Simulation summary

## Li3Ti3Ir3SnSi2 in Imm2, orthorhombic, +1.5% (100) biaxial strain
PET-OMAD-S (machine-learned potential) results
lowest optical phonon frequency at Γ (imaginary shown as negative): 84.47 cm⁻¹

## SnPbAuBr7 in P1
PET-MAD-S 1.6 (machine-learned potential) results
lowest optical phonon frequency at Γ (imaginary shown as negative): 27.18 cm⁻¹